Calculated properties

| crystal | space group | case | functional | remark | result |
|---|---|---|---|---|---|
| Ge1 N1 Zr3 | Cmcm | Sc_Zr defect (14-fold site), 1 out of 18 | r²SCAN+SOC | - | density of electronic states g(E) within roughly 0.4 eV on either side of the Fermi level 0.455 states/eV per atom |
| Mg2AuGa2 | C2/m | Ag substituting for Mg (9-fold site), 1 in 12 | PBEsol | - | density of electronic states g(E) within roughly 0.4 eV on either side of the Fermi level 0.297 states/eV per atom |
| Ag1 Rh17 W6 | C2 | - | HSE06 | - | density of electronic states g(E) within roughly 0.4 eV on either side of the Fermi level 0.515 states/eV per atom |
| Ca4 Mg1 Zn3 | I4/mmm | - | PBEsol | - | density of electronic states g(E) within roughly 0.4 eV on either side of the Fermi level 0.744 states/eV per atom |
| Ag1 In3 Ir1 Pt1 Y3 | P3 | Fe_Pt defect, 1 out of 6 | PBEsol | - | density of electronic states g(E) within roughly 0.4 eV on either side of the Fermi level 0.610 states/eV per atom; electron spin polarization in an energy window around E_F -7.76 %; net spin magnetisation per cell 2.18 μB; largest local spin magnetic moment μ_spin 2.331 μB |
| Ta2Nb2Mn | I4/mmm | - | optB88-vdW | - | density of electronic states g(E) within roughly 0.4 eV on either side of the Fermi level 0.846 states/eV per atom |
| Co2 Ni1 Pd1 | P3m1 | - | AM05+SOC | doubtful: the average over energy may be far from the value at the Fermi level itself, and can even change the other way | density of electronic states g(E) within roughly 0.4 eV on either side of the Fermi level 1.158 states/eV per atom |
| Pd1 Te1 | R3m | Va_Pd× defect, calculated in a cell of 30 atoms | PBEsol | - | density of electronic states g(E) within roughly 0.4 eV on either side of the Fermi level 0.462 states/eV per atom |
| Ge1 Zr3 | P1 | - | HSE06 | - | density of electronic states g(E) within roughly 0.4 eV on either side of the Fermi level 0.745 states/eV per atom |
| MnGaGe | P4/nmm | As substituting for Ga, 1 in 8 | r2SCAN | - | density of electronic states g(E) within roughly 0.4 eV on either side of the Fermi level 0.453 states/eV per atom; electron spin polarization in an energy window around E_F 8.52 %; net spin magnetisation per cell 19.86 μB; largest local spin magnetic moment μ_spin 2.662 μB |
| rutile RuO₂ | - | - | r²SCAN+rVV10 | - | density of electronic states g(E) within roughly 0.4 eV on either side of the Fermi level 0.591 states/eV per atom |
| LaAuBi2 | P4/nmm | Y substituting for La, 1 in 8 | r2SCAN | - | density of electronic states g(E) within roughly 0.4 eV on either side of the Fermi level 0.389 states/eV per atom |
| Hf1 S4 Se4 Ti2 Zr1 | C2/m | - | rev-vdW-DF2 | - | density of electronic states g(E) within roughly 0.4 eV on either side of the Fermi level 0.360 states/eV per atom; alloy formation enthalpy from the P3̄m1 parent compounds HfTiS₂Se₂ and ZrTiS₂Se₂ 0.241 meV/atom |
| Fe1 Nb1 O6 Pb2 | Amm2 | Va_Pb× defect, calculated in a cell of 30 atoms | HSE06 | not the ground state; doubtful: the run may have ended in a false, metastable or unconverged electronic or spin state | density of electronic states g(E) within roughly 0.4 eV on either side of the Fermi level 0.044 states/eV per atom; electron spin polarization in an energy window around E_F 83.97 %; net spin magnetisation per cell 13 μB; largest local spin magnetic moment μ_spin 3.830 μB |
| Al3 Cu2 Sc1 | P6/mmm | Hf_Sc defect, doped with 25% hafnium | r2SCAN | doubtful: the k-mesh, or the interpolation on it, may be too coarse | density of electronic states g(E) within roughly 0.4 eV on either side of the Fermi level 0.288 states/eV per atom |
| C2 Mo2 Nb1 Ta1 | P3m1 | Va_C× defect (next to 3 Mo and 3 Ta), calculated in a cell of 24 atoms | r²SCAN+SOC | - | density of electronic states g(E) within roughly 0.4 eV on either side of the Fermi level 0.510 states/eV per atom |
| Ga1 Pt6 Ti1 | P4/mmm | Nᵢ× defect, calculated in a cell of 32 atoms | HSE06 | - | density of electronic states g(E) within roughly 0.4 eV on either side of the Fermi level 0.365 states/eV per atom |
| Hf1 Ni4 Ti1 | F4̄3m | Ti_Ni× defect, calculated in a cell of 24 atoms | HSEsol | - | density of electronic states g(E) within roughly 0.4 eV on either side of the Fermi level 0.628 states/eV per atom |
| Al1 Cu1 Ge1 | F4̄3m | - | r2SCAN | - | density of electronic states g(E) within roughly 0.4 eV on either side of the Fermi level 0.228 states/eV per atom |
| Ag12 Cd1 Mg10 Pb1 | C2/m | - | HSE06 | - | density of electronic states g(E) within roughly 0.4 eV on either side of the Fermi level 0.254 states/eV per atom |
| As8 Au3 Ni1 | R3̄ | - | optB88-vdW | - | density of electronic states g(E) within roughly 0.4 eV on either side of the Fermi level 0.413 states/eV per atom |
| Al1 Ga1 Ni1 Ru1 | Pmmm | Sn_Al defect, 1 out of 8 | optB88-vdW | - | density of electronic states g(E) within roughly 0.4 eV on either side of the Fermi level 0.381 states/eV per atom |
| As4 Au1 Pt3 Sr2 | P4̄m2 | Sr_Pt× defect (4-fold site), calculated in a cell of 40 atoms | HSE06 | - | density of electronic states g(E) within roughly 0.4 eV on either side of the Fermi level 0.265 states/eV per atom |
| TiNb5W2Co4 | I4/mmm | - | r2SCAN | - | density of electronic states g(E) within roughly 0.4 eV on either side of the Fermi level 0.686 states/eV per atom; electron spin polarization in an energy window around E_F 41.89 %; largest local spin magnetic moment μ_spin 1.612 μB; alloy formation enthalpy from the P4/mmm parent compounds Ti₃WCo₂ and Nb₃WCo₂ -12.00 meV/atom |